Relaxed structures from a DFT study of the P vacancy at the P core of the perfect 60° dislocation in InP (F-43m)

They can include metastable forms and reference structures, such as a clean host or a free molecule. Learned potentials proposed many of the starting structures, and made any amorphous part.

The defect in the dipole's cell (In288P287, charge -3), relaxed in r2SCAN:
575
Lattice="19.6787 -20.5315 -0.9592 23.5939 20.5315 0.4259 0 0 16.707" pbc="T T T"
P 25.739 -0.464 -0.322
P 16.697 -3.878 0.048
P 23.942 -3.85 -0.044
In 19.041 -2.986 -0.045
In 26.355 -2.974 -0.046
P 21.715 -7.262 0.13
P 29.101 -7.193 0.145
In 24.121 -6.408 0.1
P 31.601 -3.554 0.068
P 21.511 -17.536 0.199
In 23.97 -16.663 0.189
P 24.135 -14.094 0.219
In 26.584 -13.261 0.229
P 26.645 -10.674 0.196
In 21.775 -9.821 0.199
In 29.084 -9.806 0.223
In 16.904 -6.41 0.204
In 31.527 -6.2 0.188
In 16.782 -16.693 0.255
P 16.941 -14.137 0.327
In 19.334 -13.25 0.253
P 19.377 -10.693 0.256
In 12.174 -2.699 0.337
In 14.622 -9.848 0.385
P 14.554 -7.321 0.389
In 34.251 -2.863 0.38
P 12.245 -10.707 0.526
In 9.892 -6.433 0.625
P 42.148 -0.472 0.568
P 35.095 -0.422 0.611
In 37.512 0.411 0.556
P 7.482 -7.249 0.75
P 9.939 -3.915 0.732
P 37.988 2.944 0.757
In 5.38 -2.926 0.892
In 33.432 4.08 0.939
In 35.849 7.304 0.881
In 8.674 0.305 0.963
P 33.434 6.59 1.008
P 6.097 -0.45 1.097
In 1.319 0.46 1.093
P 31.068 3.248 1.132
In 31.051 10.753 1.104
In 31.59 0.757 1.158
P 9.199 2.866 1.187
In 28.672 7.397 1.215
P 28.646 9.929 1.224
In 11.769 3.573 1.3
P 11.77 6.223 1.27
P 26.322 6.443 1.323
In 14.184 7.177 1.329
P 14.206 9.799 1.262
P 21.488 9.807 1.345
In 16.641 10.655 1.326
In 23.888 10.69 1.31
P 16.725 13.238 1.32
P 23.959 13.247 1.338
In 26.354 14.159 1.288
In 26.46 3.89 1.378
P 19.114 6.382 1.395
In 21.52 7.245 1.38
In 19.169 14.084 1.359
P 19.404 16.645 1.419
P 26.561 16.706 1.375
In 21.858 17.541 1.423
P 16.866 2.938 1.477
P 24.115 2.965 1.497
In 19.268 3.821 1.491
P 15.06 -0.548 1.642
P 29.39 -0.382 1.667
In 17.366 0.409 1.723
In 24.544 0.428 1.743
P 22.177 -0.46 1.76
In 22.674 -2.988 2.018
P 20.292 -3.854 2.059
P 27.698 -3.793 2.074
In 30.139 -2.845 2.079
P 25.384 -7.243 2.199
In 20.489 -6.404 2.213
In 27.809 -6.368 2.213
In 15.522 -3.021 2.163
P 17.925 -17.574 2.335
In 20.342 -16.665 2.29
P 20.518 -14.105 2.336
In 22.936 -13.235 2.306
P 22.993 -10.669 2.289
P 30.28 -10.736 2.325
In 18.183 -9.828 2.347
In 25.416 -9.816 2.276
P 18.111 -7.281 2.291
P 32.733 -7.169 2.301
In 15.786 -13.25 2.425
In 35.206 -6.392 2.446
P 13.204 -3.922 2.412
P 15.803 -10.707 2.462
In 13.366 -6.436 2.476
P 35.399 -3.82 2.488
In 37.908 -2.991 2.548
In 11.046 -9.876 2.619
P 11.019 -7.363 2.683
P 38.582 -0.489 2.668
In 41.021 0.423 2.663
In 33.92 0.611 2.683
In 6.308 -6.417 2.853
In 8.821 -3.126 2.868
In 36.895 3.889 2.856
P 6.415 -3.885 2.964
P 34.516 3.106 2.995
P 36.997 6.428 2.953
In 32.25 7.382 3.115
P 9.589 -0.684 3.202
P 2.48 -0.43 3.16
In 4.962 0.454 3.176
P 5.478 2.993 3.235
In 29.934 4.025 3.244
P 32.221 9.902 3.175
In 7.991 3.781 3.258
P 8.103 6.372 3.281
P 29.865 6.553 3.28
In 10.569 7.171 3.343
In 13.007 10.739 3.333
In 27.455 10.745 3.321
P 13.149 2.837 3.425
P 15.454 6.362 3.443
In 25.121 7.284 3.413
P 17.864 9.801 3.423
P 25.077 9.837 3.394
In 20.284 10.661 3.434
P 20.369 13.225 3.444
P 27.499 13.283 3.366
In 22.786 14.11 3.433
P 27.646 3.018 3.477
In 15.563 3.773 3.528
P 22.738 6.399 3.475
In 17.876 7.226 3.475
P 23.02 16.666 3.5
In 25.442 17.592 3.471
In 13.649 0.265 3.562
P 20.525 2.965 3.603
In 22.907 3.842 3.569
In 28.176 0.517 3.724
P 18.607 -0.463 3.849
P 25.83 -0.448 3.844
In 20.965 0.425 3.831
P 23.955 -3.839 4.13
In 19.079 -2.986 4.14
In 26.371 -2.972 4.128
P 16.741 -3.898 4.249
P 31.584 -3.564 4.249
P 21.722 -7.255 4.306
P 29.099 -7.192 4.32
In 24.129 -6.4 4.275
P 21.515 -17.533 4.37
In 16.781 -16.691 4.429
In 23.973 -16.661 4.363
P 24.137 -14.092 4.393
In 26.586 -13.261 4.403
In 19.334 -13.246 4.428
P 19.379 -10.688 4.431
P 26.646 -10.673 4.372
In 21.778 -9.816 4.375
In 29.084 -9.804 4.4
In 16.915 -6.434 4.389
In 31.526 -6.213 4.365
P 11.462 -0.659 4.391
P 16.94 -14.134 4.503
In 14.615 -9.843 4.556
P 14.55 -7.311 4.555
In 12.1 -3.118 4.562
In 34.211 -2.873 4.561
P 12.236 -10.704 4.692
P 42.174 -0.475 4.728
In 37.433 0.429 4.737
In 9.832 -6.598 4.798
P 34.955 -0.385 4.785
P 7.417 -7.323 4.929
P 9.815 -4.11 4.938
P 37.978 2.951 4.934
In 5.382 -2.93 5.072
In 33.449 4.039 5.113
In 35.845 7.304 5.053
In 1.347 0.461 5.248
P 33.436 6.558 5.181
P 6.075 -0.446 5.279
In 8.615 0.396 5.272
P 31.082 3.206 5.339
In 31.02 10.691 5.283
P 9.225 2.913 5.362
In 28.669 7.348 5.378
P 14.21 9.821 5.442
P 28.621 9.879 5.395
In 11.808 3.605 5.484
P 11.777 6.252 5.452
P 26.315 6.42 5.497
In 14.191 7.206 5.513
P 21.49 9.811 5.523
In 16.648 10.665 5.505
In 23.889 10.693 5.488
P 16.732 13.245 5.496
P 23.959 13.251 5.515
In 19.176 14.089 5.534
In 26.354 14.162 5.464
P 26.561 16.71 5.548
In 26.468 3.871 5.568
P 19.119 6.385 5.575
In 21.523 7.248 5.56
P 19.409 16.649 5.59
In 21.866 17.541 5.594
P 14.958 -0.554 5.749
P 16.867 2.951 5.653
P 24.119 2.957 5.669
In 19.274 3.819 5.672
P 22.214 -0.461 5.941
P 29.338 -0.419 5.898
In 17.297 0.404 5.869
In 24.584 0.425 5.904
P 20.308 -3.856 6.246
In 22.69 -2.991 6.201
In 31.448 0.851 6.197
P 27.697 -3.802 6.257
In 15.513 -3.026 6.308
In 30.145 -2.885 6.288
P 25.383 -7.243 6.376
In 20.498 -6.407 6.392
In 27.81 -6.378 6.395
P 17.926 -17.571 6.506
In 20.343 -16.663 6.46
P 20.519 -14.103 6.51
In 22.936 -13.232 6.479
P 22.993 -10.666 6.464
P 30.28 -10.729 6.506
In 18.187 -9.834 6.527
In 25.417 -9.816 6.452
P 18.12 -7.288 6.476
P 32.732 -7.165 6.482
In 15.791 -13.244 6.602
P 15.803 -10.703 6.633
In 35.207 -6.393 6.619
In 13.367 -6.49 6.668
P 13.223 -3.971 6.664
P 35.4 -3.821 6.651
In 37.913 -2.995 6.721
In 11.046 -9.91 6.806
P 38.589 -0.492 6.799
In 41.027 0.427 6.803
P 11.014 -7.401 6.872
In 6.292 -6.436 7.036
In 34.07 0.655 6.98
In 36.926 3.909 7.045
In 8.789 -3.166 7.058
P 36.999 6.443 7.131
P 6.384 -3.901 7.151
P 34.54 3.151 7.201
P 2.463 -0.426 7.34
In 32.255 7.358 7.292
P 9.536 -0.722 7.413
In 4.94 0.457 7.361
P 5.48 2.994 7.409
In 7.995 3.792 7.448
P 32.217 9.877 7.352
In 29.94 4.034 7.464
P 8.104 6.38 7.459
P 29.862 6.551 7.462
In 10.571 7.181 7.528
In 13.007 10.745 7.516
In 27.445 10.733 7.488
P 27.484 13.271 7.541
P 13.143 2.837 7.606
P 15.452 6.364 7.621
In 25.118 7.272 7.588
P 17.863 9.803 7.603
P 25.069 9.826 7.57
In 20.283 10.662 7.612
P 20.366 13.227 7.623
In 22.783 14.112 7.61
In 25.439 17.593 7.646
In 13.577 0.257 7.7
P 27.653 3 7.663
In 15.56 3.774 7.709
In 22.906 3.832 7.745
P 22.735 6.389 7.651
In 17.875 7.227 7.653
P 23.016 16.668 7.677
P 20.522 2.96 7.781
P 18.566 -0.463 7.993
P 25.787 -0.47 8.039
In 20.938 0.417 7.983
In 28.12 0.487 7.976
P 23.953 -3.849 8.314
In 19.065 -2.985 8.309
In 26.368 -2.988 8.317
P 16.725 -3.894 8.409
P 31.59 -3.571 8.447
P 21.506 -17.534 8.543
In 23.964 -16.655 8.533
P 26.645 -10.671 8.549
P 21.721 -7.263 8.487
P 29.098 -7.198 8.504
In 24.127 -6.409 8.457
In 16.795 -16.69 8.611
P 24.134 -14.087 8.567
In 19.338 -13.251 8.608
In 26.583 -13.257 8.582
P 19.38 -10.695 8.61
In 21.779 -9.822 8.554
In 29.086 -9.812 8.587
In 16.91 -6.433 8.562
In 31.526 -6.221 8.553
P 11.409 -0.649 8.591
P 16.944 -14.133 8.68
In 14.618 -9.866 8.739
P 14.555 -7.337 8.743
In 34.228 -2.908 8.744
In 12.062 -3.101 8.777
P 12.236 -10.723 8.881
P 42.125 -0.466 8.902
In 37.554 0.418 8.92
In 9.827 -6.613 8.982
P 35.12 -0.464 8.967
P 7.411 -7.334 9.107
P 9.794 -4.125 9.129
P 37.996 2.955 9.12
In 35.84 7.287 9.243
In 5.36 -2.932 9.259
In 33.409 4.03 9.323
In 1.296 0.465 9.413
P 33.427 6.548 9.368
P 6.047 -0.448 9.458
In 8.595 0.37 9.499
P 9.214 2.894 9.541
P 31.066 3.144 9.547
In 31.016 10.68 9.458
P 11.774 6.242 9.631
In 28.651 7.362 9.551
P 14.207 9.818 9.622
P 28.611 9.887 9.566
In 26.344 14.154 9.641
In 11.795 3.591 9.673
P 26.307 6.409 9.673
In 14.187 7.2 9.694
In 21.518 7.239 9.737
P 21.484 9.802 9.699
In 16.644 10.667 9.685
In 23.883 10.685 9.664
P 23.951 13.243 9.691
P 16.724 13.25 9.678
In 19.17 14.089 9.713
P 26.545 16.702 9.724
P 16.854 2.943 9.832
P 24.107 2.955 9.848
In 26.464 3.857 9.754
P 19.113 6.377 9.751
P 19.401 16.651 9.769
In 21.856 17.544 9.769
P 14.937 -0.559 9.898
In 19.262 3.811 9.85
In 17.277 0.391 10.038
P 22.156 -0.471 10.111
P 29.333 -0.419 10.107
In 24.523 0.419 10.082
P 20.293 -3.859 10.417
P 27.69 -3.81 10.441
In 22.675 -2.996 10.376
In 31.511 0.754 10.431
In 15.504 -3.021 10.476
In 30.134 -2.876 10.478
In 20.345 -16.671 10.644
P 22.991 -10.675 10.644
In 25.414 -9.824 10.633
P 18.114 -7.291 10.649
P 25.379 -7.252 10.556
In 20.49 -6.41 10.568
In 27.804 -6.383 10.577
P 17.927 -17.576 10.693
P 20.518 -14.111 10.691
In 22.936 -13.241 10.661
P 30.281 -10.752 10.69
In 18.184 -9.837 10.703
P 32.729 -7.173 10.669
In 15.791 -13.252 10.783
P 15.803 -10.711 10.818
In 13.364 -6.499 10.845
In 35.201 -6.392 10.809
P 13.224 -3.983 10.837
P 35.393 -3.817 10.856
In 37.908 -2.994 10.904
In 11.044 -9.911 10.989
P 38.584 -0.493 11.038
In 41.024 0.422 11.017
P 11.012 -7.402 11.056
In 34.158 0.621 11.086
In 6.286 -6.438 11.213
In 36.918 3.899 11.232
P 6.37 -3.906 11.329
In 8.775 -3.165 11.253
P 37 6.434 11.317
P 34.535 3.134 11.384
P 2.411 -0.43 11.496
In 4.861 0.475 11.498
In 32.245 7.363 11.473
P 32.216 9.881 11.53
P 9.483 -0.72 11.646
P 5.464 2.997 11.576
In 7.982 3.791 11.622
In 29.928 4.072 11.621
P 8.098 6.378 11.633
P 29.844 6.584 11.629
In 10.574 7.147 11.722
P 25.063 9.822 11.747
In 13.004 10.732 11.702
In 27.438 10.734 11.667
P 27.477 13.27 11.718
P 13.127 2.81 11.793
P 27.655 2.987 11.837
P 15.443 6.349 11.801
P 22.727 6.382 11.83
In 17.865 7.214 11.83
In 25.111 7.267 11.764
P 17.858 9.792 11.778
In 20.278 10.653 11.789
P 20.362 13.219 11.798
In 22.778 14.105 11.787
In 25.423 17.584 11.822
In 13.578 0.228 11.884
In 15.537 3.758 11.891
In 22.89 3.824 11.925
P 23.004 16.661 11.85
P 20.504 2.954 11.963
P 18.52 -0.47 12.184
P 25.727 -0.484 12.2
In 20.897 0.409 12.167
In 28.062 0.45 12.157
P 23.939 -3.858 12.489
In 19.056 -2.986 12.484
In 26.353 -2.991 12.496
In 24.12 -6.415 12.633
P 16.72 -3.9 12.573
P 31.586 -3.559 12.624
P 21.513 -17.538 12.726
In 23.972 -16.669 12.718
P 24.135 -14.098 12.748
P 26.644 -10.678 12.728
In 21.774 -9.826 12.731
P 21.713 -7.267 12.662
P 29.096 -7.198 12.681
In 16.906 -6.435 12.737
In 31.52 -6.205 12.731
P 11.396 -0.663 12.735
In 16.781 -16.699 12.793
In 19.333 -13.255 12.786
In 26.583 -13.266 12.76
P 19.375 -10.697 12.788
In 29.082 -9.81 12.758
P 16.94 -14.142 12.86
In 14.616 -9.859 12.919
P 14.55 -7.33 12.927
In 12.048 -3.111 12.94
In 34.217 -2.831 12.928
P 12.236 -10.714 13.066
P 42.165 -0.481 13.086
In 37.442 0.404 13.136
In 9.826 -6.593 13.163
P 7.413 -7.327 13.282
P 9.778 -4.114 13.325
P 34.972 -0.369 13.262
P 37.986 2.932 13.3
In 5.34 -2.942 13.438
In 35.839 7.295 13.423
In 33.404 4.036 13.506
P 33.429 6.557 13.544
P 5.909 -0.44 13.596
In 1.332 0.458 13.613
In 31.486 0.71 13.621
In 31.015 10.69 13.633
In 8.403 0.321 13.717
P 9.152 2.849 13.704
P 31.031 3.247 13.712
In 28.647 7.375 13.731
P 28.61 9.898 13.744
P 11.764 6.161 13.82
P 26.306 6.415 13.848
P 14.2 9.784 13.802
In 23.881 10.681 13.843
In 26.342 14.149 13.824
In 11.742 3.456 13.881
In 26.462 3.862 13.91
P 19.102 6.362 13.929
In 14.164 7.155 13.881
In 21.509 7.231 13.917
P 21.48 9.795 13.878
In 16.635 10.644 13.863
P 16.725 13.228 13.853
P 23.948 13.239 13.87
In 19.169 14.079 13.89
P 19.405 16.64 13.945
P 26.528 16.696 13.905
P 16.828 2.918 14.013
P 24.108 2.955 14.022
In 19.239 3.794 14.036
In 21.859 17.536 13.951
P 14.844 -0.559 14.157
In 17.203 0.364 14.237
P 22.158 -0.474 14.278
P 29.288 -0.39 14.28
In 24.52 0.419 14.263
P 20.283 -3.859 14.594
P 27.688 -3.806 14.615
In 15.484 -3.022 14.622
In 22.666 -2.999 14.552
In 30.119 -2.824 14.632
P 25.377 -7.251 14.732
In 20.485 -6.409 14.743
In 20.347 -16.669 14.821
In 22.936 -13.24 14.837
P 22.99 -10.674 14.82
In 25.413 -9.823 14.808
P 18.108 -7.289 14.828
P 32.732 -7.174 14.837
In 27.801 -6.376 14.75
P 17.932 -17.577 14.868
P 20.519 -14.109 14.868
P 30.279 -10.745 14.858
In 18.179 -9.836 14.88
In 15.778 -13.262 14.957
P 15.799 -10.718 14.994
In 13.354 -6.474 15.026
In 35.204 -6.394 14.973
P 13.205 -3.965 15.015
P 35.404 -3.826 15.004
In 37.912 -2.999 15.078
In 11.042 -9.888 15.17
P 11.008 -7.379 15.239
P 38.622 -0.506 15.18
In 41.045 0.42 15.177
In 6.31 -6.405 15.388
In 8.79 -2.981 15.407
In 33.702 0.611 15.438
In 36.874 3.864 15.395
P 6.418 -3.875 15.496
P 36.989 6.408 15.488
P 9.711 -0.638 15.613
P 34.492 3.081 15.557
In 32.241 7.381 15.643
P 2.441 -0.432 15.709
In 4.912 0.456 15.743
P 32.217 9.9 15.707
P 5.473 2.989 15.768
In 7.994 3.781 15.798
In 29.908 4.091 15.792
P 8.098 6.372 15.814
P 29.84 6.607 15.813
In 10.569 7.158 15.869
In 25.121 7.278 15.94
P 25.076 9.832 15.925
In 13.003 10.734 15.868
In 27.454 10.745 15.852
P 27.501 13.284 15.898
P 13.031 2.54 16.013
P 27.639 3.018 16.015
P 15.407 6.248 15.976
P 22.738 6.39 16.006
In 17.828 7.167 16.006
P 17.843 9.757 15.955
In 20.264 10.637 15.965
P 20.356 13.207 15.977
In 22.773 14.1 15.967
P 23.006 16.658 16.035
In 25.428 17.585 16.011
P 20.52 2.957 16.134
In 15.448 3.612 16.075
In 22.903 3.832 16.099
P 18.559 -0.465 16.341
In 13.382 -0.172 16.286
In 20.928 0.412 16.337
In 28.072 0.493 16.303
